We ran PBEsol + Boltzmann transport with a constant relaxation time on the Li-In compound Li3In2 (No. 166) (r2SCAN-optimized geometry) (remark: the same calculation in r2SCAN missed its lab check on Hall coefficients for a constant mean free path) and found that its ordinary weak-field Hall coefficient at 295 K (negative if electron-like) (field along a) is 1.81 ×10⁻¹⁰ m³/C, its ordinary weak-field Hall coefficient at 295 K (negative if electron-like) (field along c) is 5.59 ×10⁻¹⁰ m³/C and its ordinary weak-field Hall coefficient at 295 K (negative if electron-like) (averaged over directions) is 3.07 ×10⁻¹⁰ m³/C.
We ran LAK + Boltzmann transport with a constant relaxation time on hexagonal Nb5Ge3 (r2SCAN-optimized geometry) (remark: the same calculation in r2SCAN missed its lab check on Hall coefficients for a constant mean free path; the mean Hall coefficient's sign depends on the scattering that is assumed) and found that its ordinary weak-field Hall coefficient at 295 K (negative if electron-like) (field along a) is -1.66 ×10⁻¹⁰ m³/C, its ordinary weak-field Hall coefficient at 295 K (negative if electron-like) (field along c) is -12.4 ×10⁻¹⁰ m³/C and its ordinary weak-field Hall coefficient at 295 K (negative if electron-like) (averaged over directions) is -5.23 ×10⁻¹⁰ m³/C.
We ran HSE06 + Boltzmann transport with a constant relaxation time on CaPtGe (calcium platinum germanide) (No. 62) (after r2SCAN structural relaxation, unit cell with b < a < c) (remark: the same calculation in r2SCAN missed its lab check on Hall coefficients for a constant mean free path; a component's sign depends on the scattering that is assumed) and found that its ordinary weak-field Hall coefficient at 295 K (negative if electron-like) (field along a) is 4.94 ×10⁻¹⁰ m³/C, its ordinary weak-field Hall coefficient at 295 K (negative if electron-like) (field along b) is -1.06 ×10⁻¹⁰ m³/C, its ordinary weak-field Hall coefficient at 295 K (negative if electron-like) (field along c) is -0.111 ×10⁻¹⁰ m³/C and its ordinary weak-field Hall coefficient at 295 K (negative if electron-like) (averaged over directions) is 1.26 ×10⁻¹⁰ m³/C.
When SrHg2In2 (I4/mmm) (r2SCAN structure) is calculated with r2SCAN + SOC + Boltzmann transport with a constant mean free path (remark: the same calculation in r2SCAN missed its lab check; a component's sign depends on the scattering that is assumed), the ordinary weak-field Hall coefficient at 295 K (negative if electron-like) (field along a) is 2.50 ×10⁻¹⁰ m³/C, the ordinary weak-field Hall coefficient at 295 K (negative if electron-like) (field along c) is 0.145 ×10⁻¹⁰ m³/C and the ordinary weak-field Hall coefficient at 295 K (negative if electron-like) (averaged over directions) is 1.72 ×10⁻¹⁰ m³/C.
We ran HSE06 + Boltzmann transport with a constant mean free path on Rh2Si (rhodium silicide) (No. 62) (after r2SCAN structural relaxation, unit cell with b < a < c) (remark: the same calculation in r2SCAN missed its lab check) and found that its ordinary weak-field Hall coefficient at 295 K (negative if electron-like) (field along a) is 0.640 ×10⁻¹⁰ m³/C, its ordinary weak-field Hall coefficient at 295 K (negative if electron-like) (field along b) is -2.85 ×10⁻¹⁰ m³/C, its ordinary weak-field Hall coefficient at 295 K (negative if electron-like) (field along c) is -4.01 ×10⁻¹⁰ m³/C and its ordinary weak-field Hall coefficient at 295 K (negative if electron-like) (averaged over directions) is -2.07 ×10⁻¹⁰ m³/C.
When LaIr2 (Fd-3m) (r2SCAN structure) is calculated with HSE06 + Boltzmann transport with a constant mean free path (remark: the same calculation in r2SCAN missed its lab check), the ordinary weak-field Hall coefficient at 295 K (negative if electron-like) is -3.79 ×10⁻¹⁰ m³/C.
We ran r2SCAN + SOC + Boltzmann transport with a constant relaxation time on HfNiP (Pnma) (r2SCAN structure, axes b < a < c) (remark: the same calculation in r2SCAN missed its lab check on Hall coefficients for a constant mean free path; a component's sign depends on the scattering that is assumed) and found that its ordinary weak-field Hall coefficient at 295 K (negative if electron-like) (field along a) is 2.62 ×10⁻¹⁰ m³/C, its ordinary weak-field Hall coefficient at 295 K (negative if electron-like) (field along b) is -0.452 ×10⁻¹⁰ m³/C, its ordinary weak-field Hall coefficient at 295 K (negative if electron-like) (field along c) is 5.32 ×10⁻¹⁰ m³/C and its ordinary weak-field Hall coefficient at 295 K (negative if electron-like) (averaged over directions) is 2.50 ×10⁻¹⁰ m³/C.
We ran r2SCAN + Boltzmann transport with a constant mean free path on WNiP2 (tungsten nickel phosphide) (No. 194) (r2SCAN-optimized geometry) (remark: this method missed its lab check; the bands' parts of the mean Hall coefficient nearly cancel, so unequal scattering could change even its sign) and found that its ordinary weak-field Hall coefficient at 295 K (negative if electron-like) (field along a) is 0.826 ×10⁻¹⁰ m³/C, its ordinary weak-field Hall coefficient at 295 K (negative if electron-like) (field along c) is -10.6 ×10⁻¹⁰ m³/C and its ordinary weak-field Hall coefficient at 295 K (negative if electron-like) (averaged over directions) is -2.98 ×10⁻¹⁰ m³/C.
We ran PBEsol + Boltzmann transport with electron-phonon scattering on 1T-NiTe2 (P-3m1) (remark: the same calculation in r2SCAN missed its lab check on Hall coefficients for a constant mean free path; without dispersion, so weakly bound layers or chains may lie too far apart; may not be converged) and found that its ordinary weak-field Hall coefficient at 295 K (negative if electron-like) (field along a) is -0.259 ×10⁻¹⁰ m³/C, its ordinary weak-field Hall coefficient at 295 K (negative if electron-like) (field along c) is 0.200 ×10⁻¹⁰ m³/C, its ordinary weak-field Hall coefficient at 295 K (negative if electron-like) (averaged over directions) is -0.106 ×10⁻¹⁰ m³/C and its phonon-limited Hall mobility at 295 K (from the means over directions) is 0.59 cm²/(V s).
When Zr5Sb3As (No. 193) (r2SCAN-optimized geometry) is calculated with LAK + Boltzmann transport with a constant mean free path (remark: the same calculation in r2SCAN missed its lab check; a component's sign depends on the scattering that is assumed), the ordinary weak-field Hall coefficient at 295 K (negative if electron-like) (field along a) is -5.06 ×10⁻¹⁰ m³/C, the ordinary weak-field Hall coefficient at 295 K (negative if electron-like) (field along c) is 1.79 ×10⁻¹⁰ m³/C and the ordinary weak-field Hall coefficient at 295 K (negative if electron-like) (averaged over directions) is -2.77 ×10⁻¹⁰ m³/C.
When L12 Pt3Ga (Pm-3m) (r2SCAN structure) is calculated with r2SCAN + Boltzmann transport with a constant relaxation time (remark: this method missed its lab check on Hall coefficients for a constant mean free path; the lattice has imaginary phonons at 295 K in one or more functionals), the ordinary weak-field Hall coefficient at 295 K (negative if electron-like) is 0.924 ×10⁻¹⁰ m³/C.
We ran r2SCAN + Boltzmann transport with a constant relaxation time on the Sc-Pt compound Sc2Pt (No. 62) (after r2SCAN structural relaxation, unit cell with b < a < c) (remark: this method missed its lab check on Hall coefficients for a constant mean free path; so anisotropic that a polycrystal's value can lie far from the mean) and found that its ordinary weak-field Hall coefficient at 295 K (negative if electron-like) (field along a) is -5.27 ×10⁻¹⁰ m³/C, its ordinary weak-field Hall coefficient at 295 K (negative if electron-like) (field along b) is 5.90 ×10⁻¹⁰ m³/C, its ordinary weak-field Hall coefficient at 295 K (negative if electron-like) (field along c) is 0.716 ×10⁻¹⁰ m³/C and its ordinary weak-field Hall coefficient at 295 K (negative if electron-like) (averaged over directions) is 0.449 ×10⁻¹⁰ m³/C.